When the band of the N-N stretch of NH bonded to Hf and N (mixed with the symmetric N-C stretch of CH3 bonded to N; rock of CH3 bonded to N; one mode per cell) at the reacting site after the step O-HfCl3* + Me2NNH2 → O-HfCl2(NHNMe2)* + HCl (earlier: HfCl4 binds at O-H and loses Cl as HCl) on alpha-cristobalite SiO₂ (101) surface carrying 4.9 × 10¹⁴ single silanols/cm² (1.6 nm² per periodic cell) is calculated with r2SCAN+rVV10 (remark: such values missed their lab check in r2SCAN+rVV10; the product may have lower forms), the harmonic wavenumber is 1024 cm⁻¹.